Computed values

cubic AgW3 in Fm-3m
functional: revPBE
remark: doubtful: the cell and its end members may not have kept one structure
mixing energy relative to W and Ag in the Im-3m structure: 684.8 meV/atom